DFT results

Crystal  Space group  System  Method  Remark  Result
gaseous TaMeCl3⁻  -  triplet, anion of: trichloro(methyl)tantalum  ωB97M-V//ωB97X-D3(BJ)  the singlet is spin-contaminated, so the true gap may differ much; a ground state's spin is unsure  electronic energy of the singlet relative to the triplet 0.11 eV
pristine Pt(111)  -  reaction Ru(PhEt)(Et-chd) → Ru(Et-chd)* + PhEt* (Ru(PhEt)(Et-chd) = (1-ethyl-1,4-cyclohexadiene)(ethylbenzene)ruthenium), 1.07 nm² cell  optB88-vdW//r²SCAN+rVV10  not checked against measurements; its electronic state is in doubt  reaction energy (from the separated reactants to the adsorbed products, with the surface annealed) -3.06 eV
a-InGaZnO4 (cooling rate 270 K/ps)  -  O atom (bonded to 2 In, 1 Ga and 1 Zn; 3.56 Å from the defect) at an O vacancy (charge 0; the missing O was bonded to 1 In and 2 Ga; nearest metals Ga at 1.4 Å, Ga at 1.5 Å, In at 2.3 Å, In at 3.3 Å and In at 3.7 Å)  HSE06 on r²SCAN geometries  such values missed their lab check; a learned potential made the glass; includes a lasting rearrangement of the glass  quadrupole coupling C_Q of ¹⁷O 3.03 MHz
H-terminated Si(110) except at the reaction site  -  reaction I* + H* → HI(g) (recombinative desorption) at two bonded surface atoms (Si-I and Si-H), 1.25 nm² cell  r²SCAN+rVV10  -  zero-point correction to the activation barrier -0.12 eV
gaseous ScOBr  -  name: bromooxoscandium  B2GP-PLYP-D3(BJ)//ωB97X-D3(BJ)  not checked against measurements  adiabatic ionization energy 9.63 eV; vertical electron affinity 1.26 eV; adiabatic electron affinity 1.40 eV; anion vertical detachment energy 1.43 eV
the gas-phase dissociation CoOI2 → CoI2 + O  -  -  r²SCAN-D4//ωB97X-D3(BJ)  not checked against measurements; a ground state's spin is unsure; an electronic state is unsure  bond dissociation energy at 0 K 2.52 eV
gas-phase reaction IrCp(chd) → IrCp + chd  -  chd: 1,3-cyclohexadiene  a collision-limit estimate on ωB97M(2)//PBE0-D3(BJ)  not checked against measurements  log10 of an upper bound on the high-pressure rate constant in s⁻¹ (200 °C) -34.4; log10 of an upper bound on the high-pressure rate constant in s⁻¹ (300 °C) -24.8; log10 of an upper bound on the high-pressure rate constant in s⁻¹ (400 °C) -18.0
bare Ru(0001) surface  -  C atom (bonded to H, 2 C and Hf; one of 9 alike) of intact adsorbed HfCp2Cl2, coverage 0.99 per nm²  PBEsol ΔSCF on r²SCAN+rVV10 geometries  its lab check passed, but had no case like this; at best metastable, as a reacted form is lower  core-level C 1s binding energy (from the Fermi level, calibrated to one measured line) 284.65 eV
in-plane diffusion of B in the Σ3 (111)/[1-10] symmetric tilt GB of BCC W  -  -  RPBE  the same calculation in r2SCAN missed its lab check  energy of the substitutional B above the most stable state of B there 1.38 eV; energy of the interstitial B above the most stable state of B there 0.00 eV
L12 Ni3Ge  -  r2SCAN structure  HSE06  -  mean Fermi velocity 2.30 ×10⁵ m/s
SiO2(101) (α-cristobalite, OSiMe3: 2.4 nm⁻², OH: 2.4 nm⁻²)  -  Hf atom (bonded to 4 Cl, and to O of the surface) of intact adsorbed HfCl4, coverage 0.61 per nm²  HSE06 ΔSCF on r²SCAN+rVV10 geometries  not checked against measurements; one of several forms of this termination; less sure for a transition metal in a compound  core-level Hf 4f7/2 binding-energy shift (relative to Hf bonded to 4 Cl in gaseous HfCl4) -1.51 eV
HNMe2 adsorbed on θ-TaN(0001), with a full layer of NH in the places of the next N  -  coverage 1.12 per nm², intact  vdW-DF2  not checked against measurements; an idealized termination  adsorption energy (negative if bound) -0.35 eV
Sc3Cu4Ge4  #71  r2SCAN structure, axes a < b < c  PBEsol + Boltzmann transport with a constant mean free path  the same calculation in r2SCAN missed its lab check; so anisotropic that a polycrystal's value can lie far from the mean  apparent carrier density from the size of the mean Hall coefficient at 295 K 0.740 ×10²² cm⁻³; Hall mobility at 295 K per nm of mean free path 2.92 cm²/(V s)
polar o-Hf0.5Zr0.5O2 with 6.25% of the cations replaced by Sc and 1.56% of the O sites left vacant as compensation  -  (001) film at -2% biaxial strain, one quasi-random Hf15Zr15Sc2O63 cell, single domain, axis 1 the long one and 3 along the polarization as counted from fluorite  LDA  not checked against measurements; functionals disagree widely  piezoelectric constant e33 -0.85 C/m²
free pair of neutral hafnium and tantalum atoms  -  lowest electronic state found, spin-unrestricted  scalar-relativistic LDA  unlike r2SCAN's  net number of unpaired spins (1.8 Å apart) 3
the Σ17 (530)[001] symmetric tilt grain boundary in fcc Ag  -  -  PBEsol + Landauer transport  the same calculation in r2SCAN missed its lab check  specific resistance 0.142 fΩ m²; mean electron reflection probability 11.3 %; Landauer conductance per area 0.7928 ×10¹⁵ S/m²